| crystal | space group | system | theory | specific surface energy [J/m²] |
|---|---|---|---|---|
| (010)-oriented ordered Mg0.5Cd0.5S surface | #59 | 13.2 Å thick layer | PET-OMat-S (machine-learned potential) | 0.32 |
| (11-20)-oriented MgScS2 surface | #166 | 3.6 Å thick layer | PET-OMat-S (machine-learned potential) | 0.77 |